Computed values

[HSE06] orthorhombic Ti₂Cr [Cmcm], uniaxial strain ∥ [010]: +2.4%: lowest optical phonon at the zone centre (negative if imaginary) = 98.61 cm⁻¹
[LMBJ] BeIn2SiN4 [I-42m] (remark: doubtful): hole mass (harmonic mean over directions) = 0.576 m_e
[r2SCAN] monoclinic TaSi₄GeC₄ [Cm]: density of states within about 0.2 eV of the Fermi level = 0.268 states/eV per atom
[HSE06] monoclinic Be₃Zn₃S₂Se₄ [Cm]: calculated smallest direct gap = 3.505 eV
[HSE06] tetragonal ordered SrS₀.₅Te₀.₅ [P4/nmm]: calculated band gap = 2.79 eV
[LDA] trigonal In₂Ga₂PAs₃ [P3m1] (remark: without LO-TO splitting): highest zone-center phonon = 330 cm⁻¹
[PBEsol] B5N2P2As [I-4m2], -3% uniaxial strain along [001]: lowest optical phonon at the zone centre (negative if imaginary) = 171.9 cm⁻¹
[HSE06] monoclinic SnPtS₂Se₂ [C2/m]: calculated band gap = 1.04 eV
[r2SCAN] tetragonal Cu₂HgSiS₄ [I4̄2m]: density = 5.231 g/cm³, mean distance to the nearest neighbour = 2.239 Å, lattice constant a = 5.469 Å, lattice constant c = 10.27 Å, mean distance from the S site to its 4 nearest neighbours = 2.332 Å; vs experimental value: Cu2HgSiS4 (wurtz-stannite, Pmn21): density 5.218 g/cm³ (300 K, X-ray)
[PBEsol] hawleyite (CdS), +6.75% shear deformation between [001] and [110] (remark: doubtful): mean electronic relative permittivity = 6.505, long-wavelength refractive index (mean over directions) = 2.550; vs experimental value: unstrained CdS (hawleyite, F-43m): refractive index 2.5 (at 589 nm); unstrained CdS (zincblende, F-43m): electronic permittivity 5.27
[PBEsol] K2V2Br5Cl [Amm2] (remark: not the ground state): largest spin moment on one atom = 2.514 μB
[HSE06] tetragonal CuHf₂P₃ [P4̄m2] (remark: without LO-TO splitting): highest zone-center phonon = 331 cm⁻¹
[r2SCAN] tetragonal Ni₃ZnAl₂ [P4/mmm]: lattice constant a = 2.856 Å, lattice constant c = 8.592 Å, density = 7.000 g/cm³, mean distance to the nearest neighbour = 2.464 Å
[MACE-MPA-0 (machine-learned potential)] tetragonal HfMnAu₄ [P4/mmm] (remark: without LO-TO splitting): highest zone-center phonon = 182 cm⁻¹
[r2SCAN] orthorhombic Al₄PAs₂Sb [Pmm2]: density = 3.589 g/cm³, mean distance to the nearest neighbour = 2.446 Å, lattice constant a = 4.066 Å, lattice constant b = 8.151 Å, lattice constant c = 5.731 Å, mean distance from the Al site to its 4 nearest neighbours = 2.492 Å
[vdW-DF-cx] Na2CrOCl5 [Cm]: largest spin moment on one atom = 1.066 μB